Simulation summary

## bare monoclinic ZrO2(-111), recoil ejection of Zr from the surface, kick along the outward normal to the Zr atom, which has 6 Zr-O bonds to the surface and lies 0.90 Å below the highest atom, 1.33 nm² cell at 0 K, one trajectory after a recoil of 18.23 eV, the departing fragment being the kicked atoms with any ligands that hung on them, less any that have broken away
r2SCAN molecular dynamics results
vertical rise of the escaping fragment at 8.68 fs: 0.53 Å
vertical rise of the escaping fragment at 18.25 fs: 1.06 Å
vertical rise of the escaping fragment at 27.19 fs: 1.51 Å
vertical rise of the escaping fragment at 39.89 fs: 2.04 Å
vertical rise of the escaping fragment at 55.11 fs: 2.53 Å
vertical rise of the escaping fragment at 77.9 fs: 3.01 Å

## a-HfO2 with OH at 6.7 per nm², then bromine-substituted (Br for OH, 3.3 per nm²), recoil ejection of Hf from the surface, kick along the outward normal to the Hf atom, which has 5 Hf-O and 2 Hf-Br bonds to the surface and lies 3.55 Å below the highest atom, 1.19 nm² cell at 0 K, one trajectory after a recoil of 22.43 eV, the departing fragment being the kicked atoms with any ligands that hung on them, less any that have broken away
r2SCAN molecular dynamics results
remark: may be off, as the trajectory didn't conserve energy well; a learned potential made the glass
vertical rise of the escaping fragment at 98.22 fs: 3.51 Å
vertical rise of the escaping fragment at 122.08 fs: 4.00 Å
vertical rise of the escaping fragment at 154.51 fs: 4.50 Å
vertical rise of the escaping fragment at 201.05 fs: 5.00 Å
vertical rise of the escaping fragment at 253.46 fs: 5.50 Å
vertical rise of the escaping fragment at 296.09 fs: 6.01 Å

## initially bare Si(100), with buckled dimers (p(2×2)), then modified (added Br: 8.5 per nm²), recoil ejection of Br from the surface, kick along the outward normal to the Br atom, which has 1 Br-Si bond to the surface and is outermost, 1.18 nm² cell at 0 K, one trajectory after a recoil of 3.668 eV, the departing fragment being the kicked atoms with any ligands that hung on them, less any that have broken away
r2SCAN molecular dynamics results
vertical rise of the escaping fragment at 356.63 fs: 3.51 Å
vertical rise of the escaping fragment at 436.13 fs: 4.00 Å